Simulation summary

polar orthorhombic (Pca21) ZrO2 with Zn on 9.38% of the cation sites and compensating vacancies on 4.69% of the O sites, stress-free, one quasi-random Zr29Zn3O61 cell, uniform polarization reversal through the tetragonal structure; r²SCAN+rVV10 (remark: not checked against measurements; the reversed state isn't stable); energy barrier to the tetragonal phase 36.9 meV per formula unit
ZrBeSi [P63/mmc], r2SCAN structure; HSE06 hybrid DFT; (ρ₀λ)_a, constant mean free path 45.9 ×10⁻¹⁶ Ω m²; ρλ along the c axis at constant λ 43.1 ×10⁻¹⁶ Ω m²; ρλ (constant λ, from direction-averaged σ) 44.9 ×10⁻¹⁶ Ω m²
a free-standing (100) film of 8 cation layers cut from anatase (I41/amd) TiO2, 2×1 cell, with 7 H2O taken up on each face per 72 Å² cell; r²SCAN on r²SCAN+rVV10 geometries (remark: not checked against measurements; these methods wrongly put other TiO2 phases below rutile); energy relative to bulk rutile (P42/mnm) and isolated H₂O at 0 K -197.0 meV per cation; E_bulk(parent crystal) − E_bulk(rutile, P42/mnm) -42.5 meV per cation
layered hexagonal phase of AlN containing magnesium at 16.7% and titanium at 16.7% of the cation sites, constrained to stay flat, stress-free, one quasi-random Al32Mg8Ti8N48 cell; r²SCAN+rVV10 (remark: not checked against measurements); unit-cell dimension a 3.365 Å; lattice parameter c 4.184 Å
wurtzite AlN with Mg on 25% of the cation sites and Si on 25% of the cation sites, stress-free, one quasi-random Al24Mg12Si12N48 cell; r²SCAN+rVV10 (remark: this method missed its lab check); in-plane optical dielectric constant (perpendicular to c) 4.25; ε∞ (E ∥ c) 4.42
CCN on the mixed aluminum/rhodium-terminated RhAl (110) surface; RPBE//rev-vdW-DF2 (remark: the same calculation in rev-vdW-DF2 missed its lab check); formation energy w.r.t. CH₄(g) + NH₃(g) + H₂(g) 5.34 eV
electron-induced heterolytic cleavage of gas-phase NbF into the Nb cation and the F anion; B2GP-PLYP-D3(BJ)//ωB97X-D3(BJ) (remark: not checked against measurements; an atom's spin-orbit lowering may be too small); thermodynamic threshold energy at 0 K 9.20 eV
gaseous EtC≡CEt⁺, doublet, cation of: 3-hexyne; ωB97X-D3(BJ); Hirshfeld spin population on each C atom that bears no H 0.37
amorphous Si₃N₄ surface with 4.3 NH₂ nm⁻² and 4.3 NH nm⁻², MoO2Cl2 adsorbed on a full inhibitor layer of benzotriazole (bound by benzotriazole + NH2* → C6H4N3* + NH3; 3.4 per nm²), 1.16 nm² cell, gas at 10 Pa; transition-state theory on HSE06-D3(BJ)//r²SCAN+rVV10 (remark: not checked against measurements; one patch of a glass that a learned potential made; the slab has a lower form; with estimated vibrations); log10(equilibrium coverage) of the molecularly adsorbed species at 400 °C, as a fraction of sites and with reactions neglected -6.4
FeSi-type RuSi [P2₁3], H substitutional on Si; HSE06 hybrid DFT (remark: an unsure finite-size correction; spin-orbit coupling matters here, and is left out; may be too deep; a level near a band edge may be too shallow; a less sure level; a charge may not be stable; this method missed its lab check); (-1/-2) double acceptor level above the valence band 0.16 eV; (-1/-2) double acceptor level below the conduction band 0.59 eV; (-2/-3) triple acceptor level above the valence band 0.25 eV; (-2/-3) triple acceptor level below the conduction band 0.50 eV
wurtzite AlN with 16.7% Lu on the cation sublattice, (0001) film at 0% biaxial strain, one quasi-random Al40Lu8N48 cell; DFT (PBEsol) (remark: the same calculation in r2SCAN+rVV10 missed its lab check); piezoelectric coupling coefficient kt^2 12.2 %
(2×1) reconstruction of clean Si(001), band of the antisymmetric deformation of GeH3 bonded to Ge (2 modes per cell) at the reacting site after the step GeH4(g) → GeH3* + H* (at neighbouring atoms of two dimers in one row (bare Ge and bare Ge)), 2.4 nm² cell; DFT (PBEsol) (remark: not checked against measurements; the product may have lower forms; rough, from few k-points); total in-plane IR intensity per cell (both components added) 100 km/mol
gas-phase silylation IrCp(CO)2 + SiH4 → Ir(SiH3)(CO)2 + CpH; PBE0-D3(BJ)//ωB97X-D3(BJ) (remark: not checked against measurements; a lower saddle may exist); enthalpy of the singlet transition state for step 2 of 2 relative to the separated reactants at 298 K 105.1 kJ mol⁻¹
wurtzite AlN with 20.8% Sc on the cation sublattice, stress-free, one quasi-random Al38Sc10N48 cell, uniform polarization reversal through the layered hexagonal structure; DFT (PBEsol) (remark: not checked against measurements); ΔEsw (switching barrier) 105.4 meV per formula unit; ΔE(reversed − initial), same dopant site occupancy 1.8 meV per formula unit
InGaZnO₄ [P2/m], H interstitial paired with a Zn antisite on the Ga site, with its cations ordered, in its lowest form at each charge; r2SCAN meta-GGA (remark: not checked against measurements); relaxation volume in charge state 0 6.4 Å³; dE_f/dε for biaxial strain in the (001) plane, tension positive, q = 0 -1 meV/%; strain coefficient of the formation energy for uniaxial stress along [100], tension positive, charge state q = 0 -5 meV/%
interstitial H near the interface of pseudomorphic Al0.25Ga0.75N on GaN(0001), 2.5 Å into the Al0.25Ga0.75N from interface 1, the Ga face, (0001), of GaN against Al0.25Ga0.75N, bonded to 1 Ga + 1 N at charge +1, bonded to 1 Al + 2 Ga at charge -1; HISS (remark: one site in one model; one charge is only metastable; its depth differs with its charge; the same calculation in HSE06 missed its lab check); ε(+1/0) − E_VBM, GaN 4.20 eV